Computed values

DFT (PBE) run on CaF2-type nickel disilicide finished: lattice parameter a = 5.445 Å, crystal density = 4.727 g/cm³, average nearest-neighbor distance = 2.358 Å; vs measured: a = 5.39 Å (fluorite), density = 4.84 g/cm³ (C1 (CaF2 type))
DFT (PBEsol) run on ordered Hf0.5Zr0.5GeO4 [#82], -0.75% equibiaxial strain in (001) finished: lattice parameter a = 4.823 Å, c lattice constant = 10.57 Å, crystal density = 7.332 g/cm³, average nearest-neighbor distance = 1.832 Å, smallest first-neighbour distance of hafnium = 2.112 Å, maximum distance from Hf to its first-shell neighbors = 2.249 Å
DFT (PBE) run on Al9Mn3Nd2 [#63] finished: lattice parameter a = 13.14 Å, length of lattice vector b = 7.705 Å, c lattice constant = 9.740 Å
DFT (PBEsol) run on Ge3Si11 [Imm2], at 1.5 GPa finished: lattice parameter a = 3.855 Å, length of lattice vector b = 3.855 Å, c lattice constant = 38.10 Å, crystal density = 3.090 g/cm³, average nearest-neighbor distance = 2.354 Å, smallest first-neighbour distance of germanium = 2.374 Å